{"formula": "SrGaGe", "sg": "P-6m2", "xc": "r2SCAN", "net magnetic moment μ [μB per atom]": 0.00}